Calculated properties

Task: estimate the RPBE//r2SCAN+rVV10 result for the etch step (*O)3SiCl + HF(g) + H2O(g) → (*O)2SiClF + *OH + H2O(g) (HF breaking the Si-O back bond, with H2O as the proton's relay) on chlorine-covered α-cristobalite SiO2(101) at 4.9 Cl atoms/nm² (1.63 nm² slab model) (remark: not checked against measurements; the product is barely a minimum).
Answer: reaction energy ΔEr (free reactants to adsorbed products, desorption excluded) 1.22 eV

Task: estimate the HSE06 at r2SCAN's lattice result for a defect pair of the copper interstitial and a silicon-for-hafnium substitution in monoclinic hafnium(IV) oxide (charge 0, C1 symmetry, local vibrational mode: the 2nd highest of 2, mainly a stretch of O-Si) (remark: its lab check passed, but had no case like this).
Answer: harmonic wavenumber 920 1/cm